We ran B2GP-PLYP-D3(BJ)//ωB97X-D3(BJ) on the gas-phase dissociative electron attachment e⁻ + CuCl(NMe3) → CuCl⁻ + NMe3 (remark: not checked against measurements) and found that its thermochemical threshold Eth(0 K) is 0.70 eV.

When NH2⁻ formation from gaseous WCl2(NH2) by electron-induced ion-pair dissociation, leaving WCl2⁺ is calculated with B2GP-PLYP-D3(BJ)//ωB97X-D3(BJ) (remark: not checked against measurements), the thermochemical threshold Eth(0 K) is 11.61 eV.

We ran ωB97M-V//ωB97X-D3(BJ) on the gas-phase dissociative ionization e⁻ + ZnCl(NEtMe) → Zn(NEtMe)⁺ + Cl + 2 e⁻ (remark: not checked against measurements) and found that its thermochemical threshold Eth(0 K) is 11.84 eV.

We ran r2SCAN-D4//ωB97X-D3(BJ) on the gas-phase dissociative ionization e⁻ + Zr(MeCp)Me(OMe) → Zr(MeCp)Me + OCH3⁺ (rearranged) + 2 e⁻ (remark: not checked against measurements) and found that its thermochemical threshold Eth(0 K) is 12.34 eV.

We ran r2SCAN-D4//ωB97X-D3(BJ) on the gas-phase dissociative ionization e⁻ + GaF3(OMe2) → GaF3 + Me2O⁺ + 2 e⁻ (remark: not checked against measurements) and found that its thermochemical threshold Eth(0 K) is 10.79 eV.

We ran r2SCAN-D4//ωB97X-D3(BJ) on the gas-phase dissociative ionization e⁻ + RuF2 → RuF + F⁺ + 2 e⁻ (remark: not checked against measurements) and found that its thermochemical threshold Eth(0 K) is 22.96 eV.

We ran B2GP-PLYP-D3(BJ)//ωB97X-D3(BJ) on dissociative attachment (e + RuO → Ru⁻ + O, gas phase) (remark: not checked against measurements; an atom's spin-orbit lowering may be too small) and found that its thermochemical threshold Eth(0 K) is 4.09 eV.

When the gas-phase dissociative electron attachment e⁻ + SnH3(SMe) → SnH3⁻ + SMe is calculated with ωB97M-V//ωB97X-D3(BJ) (remark: not checked against measurements), the thermochemical threshold Eth(0 K) is 1.02 eV.

When electron-impact ion-pair formation from gas-phase AgCl(N2) giving Ag(N2)⁺ and Cl⁻ is calculated with PBE0-D3(BJ)//ωB97X-D3(BJ) (remark: not checked against measurements), the thermochemical threshold Eth(0 K) is 7.13 eV.

We ran r2SCAN-D4//ωB97X-D3(BJ) on the gas-phase dissociative ionization e⁻ + PO(OMe) → P(OMe)⁺ + O + 2 e⁻ (remark: not checked against measurements) and found that its thermochemical threshold Eth(0 K) is 15.06 eV.

We ran B2GP-PLYP-D3(BJ)//ωB97X-D3(BJ) on electron-impact ion-pair formation from gas-phase IrOF3 giving IrOF2⁺ and F⁻ (remark: not checked against measurements) and found that its thermochemical threshold Eth(0 K) is 9.91 eV.

When the gas-phase dissociative electron attachment e⁻ + TaCl2(OMe) → TaCl(OMe)⁻ + Cl is calculated with CCSD(T)//ωB97X-D3(BJ) (remark: not checked against measurements; a ground state's spin is unsure), the thermochemical threshold Eth(0 K) is 3.76 eV.

When neutral loss of OAc on electron ionization of gaseous In(OAc)3 (products: In(OAc)2⁺ + OAc + 2 e⁻) is calculated with PBE0-D3(BJ)//ωB97X-D3(BJ) (remark: not checked against measurements), the thermochemical threshold Eth(0 K) is 10.79 eV.

When the gas-phase ion-pair formation e⁻ + MgCl(OiPr) → Mg(OiPr)⁺ (rearranged) + Cl⁻ + e⁻ is calculated with r2SCAN-D4//ωB97X-D3(BJ) (remark: not checked against measurements), the thermochemical threshold Eth(0 K) is 8.28 eV.

We ran CCSD(T)//ωB97X-D3(BJ) on the gas-phase DEA reaction PO2I + e⁻ → POI⁻ + O (remark: not checked against measurements) and found that its thermochemical threshold Eth(0 K) is 3.28 eV.

We ran PBE0-D3(BJ)//ωB97X-D3(BJ) on the electron-attachment-induced cleavage of vapor-phase RhClBr2 into neutral RhClBr and the atomic bromine anion (remark: not checked against measurements; a ground state's spin is unsure) and found that its thermochemical threshold Eth(0 K) is -1.60 eV.

We ran r2SCAN-D4//ωB97X-D3(BJ) on the gas-phase dissociative electron attachment e⁻ + GeH2(PMe3) → GeH(PMe3)⁻ + H (remark: not checked against measurements) and found that its thermochemical threshold Eth(0 K) is 2.52 eV.

When the reaction ReOCl2(g) + e⁻ → ReCl2⁺(g) + O(g) + 2e⁻ is calculated with CCSD(T)//ωB97X-D3(BJ) (remark: not checked against measurements; some of this molecule's thresholds have a large triples correction), the thermochemical threshold Eth(0 K) is 15.44 eV.

When the gas-phase ion-pair formation e⁻ + SiH2=NH → SiHNH⁺ (rearranged) + H⁻ + e⁻ (parent molecule: silanimine) is calculated with PBE0-D3(BJ)//ωB97X-D3(BJ) (remark: not checked against measurements), the thermochemical threshold Eth(0 K) is 8.78 eV.

We ran ωB97M-V//ωB97X-D3(BJ) on the gas-phase DEA reaction SiH2BrI + e⁻ → SiHBrI⁻ + H (remark: not checked against measurements) and found that its thermochemical threshold Eth(0 K) is 0.99 eV.

When the gas-phase dissociative electron attachment e⁻ + Zr(MeCp)Me(OMe) → Zr(MeCp)Me + OCH3⁻ is calculated with r2SCAN-D4//ωB97X-D3(BJ) (remark: not checked against measurements), the thermochemical threshold Eth(0 K) is 3.51 eV.

We ran r2SCAN-D4//ωB97X-D3(BJ) on the gas-phase dissociative ionization e⁻ + GeH2Me2 → GeH2Me + CH3⁺ + 2 e⁻ (remark: not checked against measurements) and found that its thermochemical threshold Eth(0 K) is 13.26 eV.

We ran PBE0-D3(BJ)//ωB97X-D3(BJ) on the reaction InHF2(g) + e⁻ → InF2⁺(g) + H(g) + 2e⁻ (remark: not checked against measurements) and found that its thermochemical threshold Eth(0 K) is 11.81 eV.

When the gas-phase dissociative electron attachment e⁻ + TaCl4(OiPr) → TaCl3(OiPr)⁻ + Cl is calculated with PBE0-D3(BJ)//ωB97X-D3(BJ) (remark: not checked against measurements), the thermochemical threshold Eth(0 K) is 2.58 eV.